Computed values

With RPBE//r2SCAN+rVV10, we obtain for the etch step (*Ge)2(*GeH)Ge(OH) + HBr(g) → (*Ge)2GeBr(OH) + *GeH2 (HBr breaking the Ge-Ge dimer bond) on Ge(100)-(2×1) saturated with coadsorbed OH and H (one of each per dimer, OH in a same-side arrangement along the row) (the Ge whose 2.51 Å bond is severed, initially bonded to O (1.80 Å) and Ge (2.44, 2.45, 2.51 Å), simulation cell of 1.28 nm²) (remark: not checked against measurements; a proton is already shared or passed in the adsorbed state) a reactant adsorption energy (negative if bound) of -0.25 eV.
With r2SCAN+rVV10, we obtain for the band of the bend of OH bonded to two Hf (the highest in wavenumber of 3 such; one mode per cell) at the reacting site after the step O-H* + Si2Cl6 → O-Si(SiCl3)Cl2* + HCl (SiCl3 = trichlorosilyl) on hydroxylated monoclinic HfO2(-111) slab carrying 2.3 bridging and 2.3 terminal OH groups per square nanometer (1.3 nm² surface cell) (remark: not checked against measurements; the product may have lower forms) an integrated IR absorption intensity per cell, polarised along the surface normal of 2.9 km/mol.
With rev-vdW-DF2//r2SCAN+rVV10, we obtain for the reaction Hf(CH3CN)2* + 4 F* → Hf vacancy + HfF4(CH3CN)2(g) at a top Hf atom (originally bonded to 6 F; already out on the surface, 6.3 Å from its lattice site) on surface-fluorinated monoclinic HfO2(-111) (F coverage: 18.3 atoms/nm²) (rebuilt surface structure, A_cell = 1.31 nm²) (remark: not checked against measurements; the surface has many rebuilt forms, and lower ones may exist; the surface is metastable, as it has a lower form) an etch product desorption energy of 3.33 eV.
With r2SCAN ΔSCF on r2SCAN+rVV10 geometries, we obtain for a Si atom (in C4H13N2Si; bonded to H and 2 N, and to N of the surface) of the adsorbed product of the step N-SiH2(NHtBu)* + NH2 → N-SiH(NH2)(NHtBu)* + H (earlier: SiH2(NHtBu)2 binds at N-H and loses NHtBu as tBuNH2) on NH2- and NH-covered beta-phase Si3N4(0001) (6.0 and 6.0 per nm², respectively) (0.67 nm⁻² coverage) (remark: its lab check passed, but had no case like this; the product may have lower forms) a BE(Si 2p3/2) relative to E_vac of the surface prior to adsorption (single-line experimental calibration) of 105.12 eV, a Si 2p3/2 CLS relative to the substrate component of 0.45 eV, a Si 2p3/2 initial-state shift vs. the substrate line of -0.09 eV and a Si 2p3/2 core-level shift from the substrate line (final-state part only) of 0.54 eV.
With ωB97M-V/SMD//B3LYP-D4, we obtain for the second intermediate in the aqueous oxidation of the Ge-Si bond of GeH2F-SiH3 (a cluster model of SiGe) by HO2⁻ (3 further explicit waters, etchant at 1 mol/L, multistep oxidation; at this point: with the bond whole) a bond order (Wiberg) of the Ge–Si linkage to the departing fragment of 0.57, an IAO charge on the central Ge atom of 0.39 e and a leaving Si atom charge (IAO) of 0.77 e.
Calculations on a freestanding (101)-oriented tetragonal ZrO2 (P42/nmc) thin film with a thickness of 6 cation layers (indexed on a 3.6 × 3.6 × 5.2 Å cell, with 2 H2O taken up on each face, doped with 2 La for Zr and 1 O vacancy per 45 Å² cell, dopants in the second cation layer) with r2SCAN+rVV10 (remark: not checked against measurements; includes a lasting rearrangement of the host) yield a La solution energy with hexagonal La2O3 as reactant and monoclinic ZrO2 as product of -0.131 eV per La.
Calculations on gaseous SiCl3(hmds) (name: (bis(trimethylsilyl)amino)trichlorosilane) with binary-encounter-Bethe (BEB) theory on Hartree-Fock orbitals with an ωB97M-V threshold (remark: not checked against measurements) yield a total electron-impact ionization cross section at 10 eV of 0.0864 Å², a total electron-impact ionization cross section at 12 eV of 0.409 Å², a total electron-impact ionization cross section at 15 eV of 3.05 Å², a total electron-impact ionization cross section at 20 eV of 11.4 Å², a total electron-impact ionization cross section at 30 eV of 23.6 Å² and a total electron-impact ionization cross section at 50 eV of 33.6 Å².
Calculations on the etch step *YF3 + HF(g) → *YF3-F + H (on 1 O), where F is shared with Y (HF splitting its H-F bond) on fluorinated cubic bixbyite Y2O3(111) with F density 9.3 nm⁻² (cell area 1.94 nm²) with HSE06-D3(BJ)//r2SCAN+rVV10 (remark: one edge is a state of the slab's back; the surface has many forms, and lower ones may exist) yield a computed energy gap E_g of the thin slab with its surface states prior to the reaction of 4.44 eV, an E_HOMO (slab, before reaction, vs. vacuum) of -6.30 eV, a position of the slab's lowest empty level prior to reaction, with the vacuum level set to zero of -1.87 eV, a computed thin-slab bandgap (transition state, surface states included) of 4.45 eV and a computed band gap of the thin slab with adsorbed products, including surface states of 4.45 eV.
With r2SCAN+rVV10, we obtain for diamond(111), with one H on each top C atom, after adsorbing 2.3 O per nm² (0.88 nm² supercell) a mean Bader charge of added O bonded to 1 C and 1 H of -1.15 e, an average O–C bond distance of added O atoms bonded to 1 C and 1 H of 1.439 Å and a mean d(O–H) for added O coordinated to 1 C and 1 H of 0.967 Å.
Calculations on a 4-atom Mn cluster adsorbed on Si(111) whose top Si atoms each carry one CH3 (energetically preferred flat adsorption geometry) with r2SCAN+rVV10 (remark: its magnetic state differs between methods) yield a minimum Mn–Mn distance within the cluster of 2.68 Å, a shortest adsorbate–H(surface) distance of 2.76 Å, a Bader charge transfer from the cluster to the support (positive when the cluster loses electrons) of 0.12 e, a Hirshfeld net spin population N↑ − N↓ of the cluster of 19.6 μ_B and a metal–support adhesion energy of the whole cluster, with the free cluster held in its adsorbed shape (positive if bound) of 0.51 eV.
Calculations on pristine CoSi2(111) slab with Si-Co-Si trilayer termination after Cl adsorption at 8.2 per nm² (1.10 nm² supercell) with r2SCAN+rVV10 yield a Q_Bader (mean, before modification) of surface Si that ends up bonded to 1 added Cl of 0.41 e, a mean atoms-in-molecules (AIM) Bader charge after the modification for surface Si having 1 added Cl in its coordination shell of 1.01 e, an avg. Si-Co back bond length, surface before modification, intact bonds, surface Si with 1 added Cl of 2.264 Å and an average backbond length to Co after the modification for surface Si bound to 1 of the added Cl (intact backbonds only) of 2.391 Å.
Calculations on gaseous Ni(CO)2(CNMe) (name: dicarbonyl(methyl isocyanide)nickel) with G0W0@ωB97X-D3(BJ)//ωB97X-D3(BJ) (remark: not checked against measurements) yield an ionization energy of occupied level 7, counted from the highest, degenerate levels grouped of 13.6 eV, an ionization energy of occupied level 8, counted from the highest, degenerate levels grouped of 14.1 eV, an ionization energy of occupied level 9, counted from the highest, degenerate levels grouped of 15.3 eV, an ionization energy of occupied level 10, counted from the highest, degenerate levels grouped of 15.4 eV, an ionization energy of occupied level 11, counted from the highest, degenerate levels grouped of 16.8 eV and an ionization energy of occupied level 12, counted from the highest, degenerate levels grouped of 18.3 eV.
Calculations on the aqueous cleavage of the Al-O bond of AlCl2(H2O)-OAl(OH)2(H2O) (a cluster model of Al2O3) by acid hydrolysis with H3O⁺ (3 further explicit waters, etchant at 1 mol/L, hydrolysis) with ωB97M-V/SMD//B3LYP-D4 (remark: this method missed its lab check; includes the metal's uptake of water; the metal may hold too few waters; forms with a further bridge, which can be much lower, were left out) yield a ΔG_RC relative to isolated reactants (T = 25 °C) of -46.2 kJ mol⁻¹, a ΔG‡ (Al–O cleavage, 25 °C, vs. separated reactants) of -14.4 kJ mol⁻¹ and a G_rel of the product complex (25 °C, reference: infinitely separated reactants) of -27.6 kJ mol⁻¹.
Calculations on the reaction HF(g) → HF(surface, split or whole) on fluorinated α-Al2O3(0001), with 15.3 bridging F per nm², after adsorbing 2.9 HF per nm² (1.37 nm² cell) with rev-vdW-DF2//r2SCAN+rVV10 (remark: not checked against measurements; a rebuilt layer, which a real surface needn't reach) yield an average reaction energy from zero to this coverage of -0.66 eV and a ΔE_r averaged over the coverage interval starting at 1.5 nm⁻² and ending at this coverage of -0.81 eV.
With HISS, we obtain for a pair made of N-site S and Ga-site Sn in gallium nitride (μ_tot(q = +2) = 0 μB, μ_tot(q = +1) = 1 μB, q = +2 in a metastable atomic configuration) (remark: the pair isn't bound at some charges; from an extrapolated curve; such barriers missed their lab check, and real ones can be far lower) a classical barrier to electron trapping by the defect in charge state +2, from configuration-coordinate curves of 0.05 eV, a non-radiative electron-capture barrier by Marcus theory, starting from charge state +2 of 0.05 eV and a Marcus activation energy for hole capture by the defect in charge state +1 of 1.58 eV.
Calculations on the clean Ru(10-10) surface after uptake of 2.2 F atoms/nm² (0.92 nm² supercell) with r2SCAN+rVV10 (remark: from a provisional projection; not fully relaxed; r2SCAN+rVV10's magnetism here may be an artefact) yield an initial-state average ICOHP of the back bonds to Ru left unbroken, for surface Ru that gains 1 added F neighbors of -1.64 eV and a final-state average ICOHP of the unbroken back bonds to Ru of surface Ru atoms having 1 added F neighbours of -1.53 eV.
Calculations on the reaction TiCpCl3* + H* → TiCl3* + CpH* on Si/Ti-terminated Ti5Si3(0001) with r2SCAN+rVV10//rev-vdW-DF2 (remark: this method puts whole depositions too far uphill; run without spin, with rev-vdW-DF2's change with spin added; the program warned about an electronic state) yield a reaction energy for separately adsorbed reactants and products of -0.42 eV.
With collision-limit rate theory on PBE0-D3(BJ)//ωB97X-D3(BJ), we obtain for the gas-phase ligand exchange Al(CH3CH(CH3)O)(CH3)2 + In(CH3)3 → Al(CH3)3 + In(CH3CH(CH3)O)(CH3)2 (remark: not checked against measurements; no saddle was found, and the real rate may be far lower) a log10 k_∞ at 100 °C (upper limit, k_∞ in cm³ molecule⁻¹ s⁻¹) of -20.7, a log10 k_∞ at 200 °C (upper limit, k_∞ in cm³ molecule⁻¹ s⁻¹) of -18.4, a log10 k_∞ at 300 °C (upper limit, k_∞ in cm³ molecule⁻¹ s⁻¹) of -17.0 and a log10 k_∞ at 400 °C (upper limit, k_∞ in cm³ molecule⁻¹ s⁻¹) of -15.9.
With optB88-vdW//rev-vdW-DF2, we obtain for the reaction AlH2(Cp)* → AlH(Cp)* + H* on Al-terminated D023-ZrAl3(110) (remark: this method puts whole depositions too far uphill) a reaction energy for separately adsorbed reactants and products of 0.25 eV.
Calculations on the reaction Sn-O + H2O → Sn-OH + H-O of one molecule with one Sn-O bond in ZnSnO3 with an amorphous structure (for one 2.29 Å Sn–O bond giving a low product, where the attacked Sn has 6 O nearest neighbours and the leaving O has 2 Zn and 2 Sn at 97°, 102° and 133° to the bond) with PBE0-D3(BJ) on r2SCAN+rVV10 geometries (remark: not checked against measurements; a learned potential made the glass; the search is unsure in glasses with a metal) yield an initial-state energy (molecule next to the bond) referenced to the free gas and the bare glass of -0.36 eV.
With optB88-vdW on rev-vdW-DF2 geometries, we obtain for an ordered monolayer of the thiol C12H26S (R-SH → RS* + ½ H2, R = dodecyl) on unmodified ZrN (100) surface (remark: this kind of calculation missed its lab check) a most stable coverage by energy per molecule (among 3.18, 3.82 and 4.77) of 3.82 molecules/nm².
With r2SCAN + transition-state theory, we obtain for H_i in a-In-Al-Zn-O (In:Al:Zn = 3:1:2) (simulation cell of 154 atoms, sample ID 1) (remark: a learned potential made the glass; the activation energy is too high, to judge by measurements on In-Ga-Zn oxides) a defect diffusivity at 100 °C in charge state +1, as log10(D in cm²/s) of -18.4, a defect diffusivity at 200 °C in charge state +1, as log10(D in cm²/s) of -14.8, a defect diffusivity at 300 °C in charge state +1, as log10(D in cm²/s) of -12.5 and a defect diffusivity at 400 °C in charge state +1, as log10(D in cm²/s) of -10.8.
Calculations on a surface In atom (bonded to 5 O; 0.9 Å below the adsorbate-free surface's top heavy atom) beside intact adsorbed MoF6 on bare (111) slab of bixbyite-phase In2O3 (0.56 nm⁻² coverage) with r2SCAN+rVV10 (remark: partly dissociated, with a bond stretched by over 18%; at best metastable, as a reacted form is lower; a bond of the surface opens) yield a shortest In–O bond length of 2.11 Å and a maximum bond distance r_max(In–O) of 2.20 Å.
Calculations on the reaction NiCl2* + H* → NiCl* + HCl* on Ni(111) with rev-vdW-DF2 (remark: this method puts whole depositions too far uphill) yield a reaction energy for separately adsorbed reactants and products of 1.83 eV.
Calculations on Ir(CH2CHCH2)(CO)3* dissociation to Ir(CH2CHCH)(CO)3* + H* on CH2CHCH2/Ir(111) with 3.1 CH2CHCH2 species/nm² (supercell area of 1.61 nm²) with harmonic transition-state theory on rev-vdW-DF2 (remark: this method missed its lab check on clean surfaces' barriers; a bond is so stretched that an adsorbate may be little more than its pieces; a ligand is bound by another atom than usual; the barrier may be far too high, as the path may not begin at the reactant's lowest pose; may be too fast, as any rise to the separated fragments isn't counted) yield a log10 of the forward rate constant in s⁻¹ at 200 °C of 6.4, a log10 of the forward rate constant in s⁻¹ at 300 °C of 7.7 and a log10 of the forward rate constant in s⁻¹ at 400 °C of 8.6.
With r2SCAN+rVV10, we obtain for wurtzite ZnO with 8.33% Ca on the cation sublattice ((0001) film with ε_xx = ε_yy = -2% in the film plane, one Zn44Ca4O48 SQS supercell, all dipoles reversed together via the layered hexagonal structure) a cell volume per cation at the saddle point of 23.43 Å^3, a c/a ratio at the transition state of 1.642 and a computed electronic band gap (at the transition state) of 1.5 eV.
Calculations on interstitial N at the coincidence interface of Pnma NiSi(010) with Ta-terminated WC-type TaN(0001) (1.42 nm² of interface per solute atom, surface cell ratio 5:19, relative rotation 7.4°, residual TaN strain 3.5% / -3%) with r²SCAN (remark: not checked against measurements; an idealized interface, with no sites tried inside the TaN; the host has moments that may be an artifact; the conductor would break within itself first) yield a free surface segregation energy, bulk NiSi interstitial site → NiSi fracture surface (negative when surface-bound) of -2.81 eV.
With r²SCAN, we obtain for an O atom (bonded to 2 Ga and 1 Zn; 2.26 Å from the defect) at interstitial H (charge +1; as a hydroxyl; nearest metals Ga at 2.4 Å, Ga at 2.6 Å, In at 2.6 Å, Zn at 2.8 Å and In at 3.3 Å) in amorphous In-Ga-Zn oxide (In:Ga:Zn = 1:4:1) (remark: not checked against measurements; a learned potential made the glass; includes a lasting rearrangement of the glass; without the cell's charged background, about 0.2 eV higher per unit of positive charge; with the core hole its sign may differ) an initial-state chemical shift of the O 1s binding energy from its mean in the defect-free film of -0.04 eV and an O 1s binding energy shift without final-state effects, relative to the same atom in the absence of the defect of -0.01 eV.
Calculations on the reaction O-H* + O-GeF3* → (O)2GeF2* + HF (later ligand exchange; following O-H* + GeF4 → O-GeF3* + HF; the grafted Ge is bonded to one O and one OH of the surface) on amorphous SiO2 with an areal OH density of 4.1 groups/nm² (1.45 nm² supercell) with rev-vdW-DF2//r2SCAN+rVV10 (remark: r2SCAN+rVV10 missed its lab check on barriers; one patch of a glass that a learned potential made) yield a forward reaction barrier, E_a,fwd of 0.87 eV and a reverse reaction barrier relative to the adsorbed product state of 0.45 eV.
With LAK ΔSCF on r2SCAN geometries, we obtain for a Zn atom (neighbours O at 1.97, 1.98 and 2.01 Å; H at 1.64 Å; nearest metal Zn at 2.93 Å; 1.64 Å from the defect) at an O vacancy holding one H (charge -1; as H on metal; the missing O was bonded to 2 In and 2 Zn; nearest metals Zn at 1.8 Å, Zn at 2.0 Å, In at 2.3 Å, In at 2.7 Å and Zn at 3.4 Å) in amorphous indium-zinc oxide (1:5 In:Zn) (remark: not checked against measurements; a learned potential made the glass; it may ionize in a larger cell; metals trap two of the electrons, and in HSE06 such forms are almost never as stable as charge +1; without the cell's charged background, about 0.2 eV higher per unit of positive charge) a ΔBE(Zn 2p) relative to the Zn mean in the defect-free film of 0.05 eV.
With LAK on r2SCAN geometries, we obtain for an In atom (with a share of the trapped electrons; neighbours O at 2.09, 2.14, 2.16 and 2.54 Å; nearest metal Zn at 2.52 Å; 1.72 Å from the defect) at an O vacancy (charge 0; the missing O was bonded to 3 In and 1 Zn; nearest metals In at 1.7 Å, Zn at 1.9 Å, In at 2.5 Å, In at 2.6 Å and In at 3.2 Å) in amorphous indium gallium zinc oxide with an atomic ratio of In:Ga:Zn = 2:1:3 (remark: such values missed their lab check, which had only other elements; a learned potential made the glass; includes a lasting rearrangement of the glass) an indium-115 quadrupolar coupling C_Q of 396 MHz and a quadrupolar asymmetry parameter η_Q of 0.53.
Calculations on a C atom (bonded to 3 H and Si; one of 3 alike) of intact adsorbed SiMe3(NH2) on pristine Cu(111) (1.14 nm⁻² coverage) with r2SCAN on r2SCAN+rVV10 geometries yield a Bader effective charge of carbon in the ground state of -0.73 e and a spread of initial-state C 1s binding-energy shifts over like sites (maximum minus minimum) of 0.12 eV.